DFT results

Crystal, Space group, Functional, Result
Zn9Cu4La11, "Cmmm, orthorhombic", DFT (r2SCAN), average QTAIM charge of La 1.12 e; average QTAIM charge of Cu -1.00 e; average QTAIM charge of Zn -0.93 e
NiTaS3, "P21/m, monoclinic", r2SCAN+rVV10, stiffness coefficient c11 145 GPa; stiffness coefficient c12 43.1 GPa; stiffness coefficient c13 -1.2 GPa; stiffness coefficient c22 168 GPa; stiffness coefficient c23 14.4 GPa; stiffness coefficient c33 49.8 GPa
Ga2Pt2La, "I4/mmm, tetragonal", DFT (r2SCAN), Ga quadrupolar coupling constant CQ (absolute value) 8.39 MHz; highest Ga NQR frequency 4.19 MHz
Ga4NiCo3, "P4/mmm, tetragonal", DFT (r2SCAN), maximum local spin magnetic moment μ_spin within a sphere 0.89 Bohr magnetons
BiLaO2Cl2, "P4mm, tetragonal", DFT (r2SCAN), La-site Vzz -0.24 ×10²¹ V/m²; La-site field-gradient asymmetry parameter 0.00; La quadrupolar coupling constant CQ (absolute value) 1.21 MHz; highest La NQR frequency 0.259 MHz; Bi-site Vzz -9.50 ×10²¹ V/m²; Bi-site field-gradient asymmetry parameter 0.00
V2Sc2MgO8, "C2, monoclinic", r2SCAN+U, energy above the hull (EAH) 83 meV atom⁻¹; crystal density 3.48 g/cm3
RhIr, R-3m, DFT (r2SCAN), 450 nm reflectance 76 %; 550 nm reflectance 79 %; 633 nm reflectance 78 %; 650 nm reflectance 78 %
PuRb2I6, "P-1, triclinic", r2SCAN+rVV10, effective mass of electrons at an angle of 2° to the crystallographic b axis 4.1 m0; electron effective mass along an axis tilted 26 degrees from [101] 30 m0
Zn3Pd3Mg, "R-3m, rhombohedral", DFT (r2SCAN), plasma energy ħω_p 5.41 eV; √⟨v_F²⟩ 6.83 ×10⁵ m/s; figure of merit ρ0λ 12.9 ×10⁻¹⁶ Ω m²; minimum unscreened plasma frequency 5.31 eV; plasma frequency along the direction where it is highest 5.62 eV; resistivity × MFP along the best axis 12.1 ×10⁻¹⁶ Ω m²
K3GaS3, C2/m, r2SCAN+rVV10 shifted to the HSE06 gap, energy at which direct absorption first reaches 1 per micrometre 4.13 eV; calculated absorption onset energy minus bandgap 0.28 eV; energy at which direct absorption first reaches 10 per micrometre 4.63 eV; α at 589 nm (direct transitions only) 0.00 per μm; ideal solar conversion efficiency of a 0.5 micron thick PV cell without phonon-assisted absorption 0.0 %
Ba6AsP2, C2/m, r2SCAN+rVV10, N(EF) 0.096 per eV per atom
AcAg3F8, Cm, DFT (r2SCAN), magnetic moment 0.00 μB per atom
GaSc6Se3S2, "C2/m, monoclinic", DFT (r2SCAN), average QTAIM charge of Sc 1.60 e; average QTAIM charge of Ga -1.89 e; average QTAIM charge of Se -1.46 e; average QTAIM charge of S -1.66 e
K3InI6O18, "P-1, triclinic", DFT (r2SCAN), energy offset between the first and second valence bands 0.02 eV
CsI4, "P21/c, monoclinic", r2SCAN+rVV10, energy above the hull (EAH) 0.0 meV atom⁻¹; energy of cohesion 2.09 eV/atom; crystal density 4.66 g/cm3; spin-orbit-corrected formation energy per atom -0.762 eV/atom
Ga3La, "P63/mmc, hexagonal", DFT (r2SCAN), absorptive part of the interband relative permittivity at 3 eV 13; absorptive part of the interband relative permittivity at 5 eV 11